Simulation summary

Compound; System; Method; Remark; Result
amorphous Ga-Zn-O with Ga:Zn = 2:1; "O atom (neighbours Ga at 1.87 Å (which has 3 O), Ga at 1.88 Å (5 O), Ga at 1.98 Å (5 O); 3.06 Å from the defect) at an O vacancy (charge 0; the missing O was bonded to 3 Ga; nearest metals Ga at 1.4 Å, Ga at 1.6 Å, Ga at 2.0 Å, Zn at 3.4 Å and Ga at 3.5 Å), 1 eV broadening, energy scale calibrated to ZnO's measured peak"; LAK with a full core hole on r2SCAN geometries; "such values missed their lab check; a learned potential made the glass"; "onset of the O K-edge absorption (where the cross-section reaches 0.25 Mb) 531.87 eV; centroid of the O K-edge absorption (over 528 to 548 eV) 539.09 eV; peak energy of the O K-edge absorption (1st of 5 peaks) 533.8 eV; peak energy of the O K-edge absorption (2nd of 5 peaks) 536.3 eV; peak energy of the O K-edge absorption (3rd of 5 peaks) 538.3 eV; peak energy of the O K-edge absorption (4th of 5 peaks) 540.8 eV"
amorphous phase of InGaZnO4 (270 K/ps quench); "O atom (of a hydroxyl; neighbours Zn at 2.05 Å (which has 4 O), In at 2.22 Å (5 O), In at 2.25 Å (6 O); H at 0.966 Å; 0.97 Å from the defect) at interstitial H (charge +1; as a hydroxyl; nearest metals Zn at 2.5 Å, In at 2.8 Å, In at 2.8 Å, Ga at 3.0 Å and In at 3.1 Å), 1 eV broadening, energy scale calibrated to ZnO's measured peak"; r2SCAN with half a core hole; "such values missed their lab check; a learned potential made the glass"; "onset of the O K-edge absorption (where the cross-section reaches 0.25 Mb) 533.75 eV; centroid of the O K-edge absorption (over 528 to 548 eV) 540.07 eV; peak energy of the O K-edge absorption (1st of 2 peaks) 537.2 eV; peak energy of the O K-edge absorption (2nd of 2 peaks) 540.4 eV"